Calculated properties

Q: What does ωB97X-D3(BJ) give for gaseous Sc(Me-amd)3 (Me-amd: N,N'-dimethylacetamidinate)?
A: The dipole moment μ is 1.21 D.

Task: estimate the r2SCAN+rVV10 result for Al–Gd co-doped polar o-phase Hf0.5Zr0.5O2 (Pca2_1) with Al on 6.25% and Gd on 6.25% of cation sites, compensated by vacancies on 3.12% of O sites (no applied stress, one quasirandom Hf14Zr14Al2Gd2O62 supercell, single-domain homogeneous reversal, Pbcm-mediated, O crossing from one side of the cation planes to the other) (remark: this method missed its lab check; real films switch at far lower fields).
Answer: theoretical intrinsic coercivity from the steepest slope of the polarization-reversal path, forward 14.4 MV/cm and theoretical intrinsic coercivity from the steepest slope of the polarization-reversal path, backward 16.5 MV/cm

Task: estimate the binary-encounter-Bethe (BEB) theory on G0W0 levels//ωB97X-D3(BJ) result for gaseous SnH3(OMe) (name: trihydrido(methoxo)tin) (remark: this method missed its lab check).
Answer: total electron-impact ionization cross section at the peak 10.0 Å²

Q: What does ωB97M-V//ωB97X-D3(BJ) give for the gas-phase ion-pair formation e⁻ + Sb(SiMe3)Cl2 → SbCl2⁻ + SiMe3⁺ + e⁻ (remark: not checked against measurements; a ground state's spin is unsure)?
A: The 0 K thermochemical limit for the reaction is 6.77 eV.